First-principles data

According to DFT (r2SCAN), AlGa₂Lu (Cmcm) has a bulk resistivity at room temperature of 18.2 μΩ·cm.
At the r2SCAN+rVV10 level, Bi₂Mg₂Na (C2/m) shows a ρ_calc of 5.57 g/cc, a signed distance to the hull of all other phases (positive above) of 56 meV atom⁻¹, an atomisation energy per atom of 2.33 eV per atom and a N(E_F) of 0.12 per eV per atom.
According to DFT (r2SCAN), Al₂GaCu₂ (P-3m1) has a formation energy of -0.13 eV per atom.
At the hybrid DFT (HSE06) level, Al₃Be₂BS₈ (P-4) shows a theoretical minimum direct energy gap of 3.97 eV, a ρ_calc of 2.41 g/cc and a signed distance to the hull of all other phases (positive above) of 27 meV atom⁻¹.